We ran DFT (r2SCAN) on ScZr3Ni2 (space group Cmmm) (remark: the magnetic order is undecided) and found that its max. atomic moment is 0.09 Bohr magnetons, its saturation magnetization is 0.06 T, its absolute value of the spin polarization at EF is 8 % and its energy by which FM order is favored over the best competing order is 1.5 meV per magnetic atom.
When NaCl-type CsF (gap: own, wavelength: 589, thickness: 500) is calculated with DFT (r2SCAN), the birefringence Δn at 589 nm is 0.000 and the Abbe value is 61.0.
We ran DFT (r2SCAN) on tetragonal NaRhP (space group P4/nmm, no. 129) and found that its cell volume per atom is 17.5 A^3/atom.
When rhombohedral Ca2GaSiC6 (space group R3m, no. 160) is calculated with DFT (r2SCAN), the hyperbolic bandwidth is 0.00 eV, the chroma √(a*² + b*²) is 11, the L* value is 65, the a* (+ red, − green) is 10, the b* component in CIE L*a*b* color space is -5 and the lowest plasma energy Ep over electric-field directions is 3.11 eV.
We ran DFT (r2SCAN) on γ-MgH2 (1 1 1) (space group Pbcn, no. 60) and found that its surface energy γ is 0.62 J/m^2.
When hexagonal KHfSe2 (space group P6_3/mmc, no. 194) is calculated with DFT (r2SCAN), the net magnetic moment μ is 0.00 μB/atom.
When tetragonal K2NaPO4 (space group I-42m, no. 121) is calculated with hybrid DFT (HSE06), the calculated bandgap energy is 5.46 eV.
Measurements on MgS (Fm-3m) find a cohesive energy of 185 kcal/mol (six-coordinate structure). Measurements on MgS (cubic, Fm-3m) find a density of 2.68 g/cm³ (theoretical density). When NiAs-type MgS (space group P6_3/mmc, no. 194) is calculated with r2SCAN+rVV10, the density is 2.67 g/cm3, the ΔE vs. competing phases is 32 meV/atom and the cohesive energy (E_coh) is 4.11 eV/atom.